With optB86b-vdW, we obtain for VMnRu2 in P4/mmm (remark: doubtful: it includes the strain energy of another functional's geometry) an enthalpy of formation of -0.12 eV per atom.

With MACE-MPA-0 (machine-learned potential), we obtain for Hg4ZnSSe4 in R3m an enthalpy of formation of -0.28 eV per atom.

Calculations on NaBeP in P-6m2 with HSE06 hybrid DFT (remark: doubtful: it includes the strain energy of another functional's geometry) yield an enthalpy of formation of -0.51 eV per atom.

With optB88-vdW, we obtain for In2GaAl2As5 in I-4m2 (remark: doubtful: it includes the strain energy of another functional's geometry) an enthalpy of formation of -0.39 eV per atom.